Compound & Space group & Case & Method & Remark & Largest displacement of a host atom [Å] \\
\hline
Hf5ZrC3N3 & P3m1 & neutral H interstitial, 36-atom cell & r²SCAN & - & 0.132 \\
monoclinic F$_5$MgNi & C2/c & neutral interstitial O, 28-atom cell & r²SCAN & not the ground state & 1.244 \\
rhombohedral Ni$_2$Se$_3$ & R$\bar{3}$c & neutral Se self-interstitial, 30-atom cell & r²SCAN & - & 0.252 \\
tetragonal HfN$_4$Ti$_4$ & I4/m & neutral Ti self-interstitial, 36-atom cell & r²SCAN & - & 0.517 \\
tetragonal InMoNb$_{14}$ & P4/mmm & neutral Nb monovacancy (site 5 of 5), 32-atom cell & r²SCAN & - & 0.162 \\
monoclinic CdO$_6$Zn$_5$ & C2/m & neutral O self-interstitial, 24-atom cell & HSE & - & 0.553 \\
orthorhombic CaMgSb$_2$ & Pmmn & neutral interstitial H, 32-atom cell & GGA-PBEsol & doubtful: the cells may differ in a second way, such as a distortion that only some of them made, so their differences needn't come from the stated change & 0.186 \\
ZrNiSi & Imm2 & neutral C interstitial, 24-atom cell & r²SCAN & - & 0.172 \\
trigonal CaCl$_6$SbTl & P312 & neutral interstitial Kr, 27-atom cell & r²SCAN & - & 0.356 \\
monoclinic Al$_2$Ga$_6$NP$_7$ & Pm & neutral Ga monovacancy (site 6 of 6), 32-atom cell & r²SCAN & - & 0.333 \\
triclinic CdPbSeTe & P1 & neutral Te self-interstitial, 36-atom cell & rVV10 & - & 2.205 \\
Rb2NbCl6 & Fm-3m & neutral Nb interstitial, 36-atom cell & r²SCAN & - & 0.139 \\
tetragonal AlIn$_2$Te$_4$ & I$\bar{4}$2m & neutral Al self-interstitial, 28-atom cell & r²SCAN & - & 1.251 \\
orthorhombic Au$_3$Zr & Pmmn & neutral Au self-interstitial, 32-atom cell & r²SCAN & - & 1.506 \\
B2 CaPd & - & neutral interstitial H, 32-atom cell & r²SCAN & - & 0.088 \\
monoclinic Ag$_7$SrZn$_5$ & C2 & neutral Ag self-interstitial, 26-atom cell & r²SCAN & - & 1.436 \\
tetragonal Ga$_9$YZr$_2$ & P4/mmm & neutral interstitial C, 24-atom cell & r²SCAN & - & 0.153 \\
monoclinic Co$_7$GePtSi$_3$ & Pm & neutral interstitial B, 24-atom cell & r²SCAN & - & 0.407 \\
Ir3PtNi4Si8 & Pm & neutral Ni interstitial, 32-atom cell & r²SCAN & doubtful: the result may have an error that comes from the set-up or the analysis & 2.215 \\
tetragonal Ba$_2$LaPd$_4$Sn$_3$ & P$\bar{4}$m2 & neutral Sn self-interstitial, 30-atom cell & r²SCAN & - & 0.967 \\
monoclinic Cd3SSeTe & Pm, No. 6 & neutral Te interstitial, 24-site supercell & HSE & - & 1.251 \\
rhombohedral CGe$_3$Te$_4$Y$_8$ & R$\bar{3}$m & neutral Y self-interstitial, 32-atom cell & r²SCAN & - & 0.930 \\
orthorhombic As$_3$Ga$_5$InP$_3$ & Pmm2 & neutral interstitial O, 24-atom cell & r²SCAN & - & 0.409 \\
Mg2Zn4S3Se3 & Pm & neutral Zn interstitial, 24-atom cell & HSE & - & 0.399 \\